Computed values

w-aluminum nitride(112̄0) surface, 6.3 Å thick film | DFT (PBE) | surface energy 2.19 J/m²
orthorhombic nickel germanide(100) surface [Pnma], 13.5 Å thick film | DFT (PBE) | surface energy 1.71 J/m²
cubic BAs [F-43m], (110) surface, 11.8 Å film | PBE+D3(BJ) (remark: doubtful: it includes the strain energy of another functional's geometry) | surface energy 1.90 J/m²
HfZrC₂(110) surface [P4/mmm], 11.6 Å thick film | DFT (PBE) | surface energy 1.76 J/m²
TaW₂Ge₂Si₄(010) surface [Cm], 4.6 Å thick film | DFT (r2SCAN) (remark: doubtful: it includes the strain energy of another functional's geometry) | surface energy 2.01 J/m²
corundum vanadium sesquioxide(0001) surface, 7.1 Å thick film | DFT-LDA (remark: doubtful: it includes the strain energy of another functional's geometry) | surface energy 2.30 J/m²
monoclinic GaAlO₃(100) surface, 5.8 Å thick film | DFT-LDA (remark: doubtful: it includes the strain energy of another functional's geometry) | surface energy 0.92 J/m²
InI [Cmcm], (001) surface, 9.3 Å film | DFT (PBEsol) | surface energy 0.19 J/m²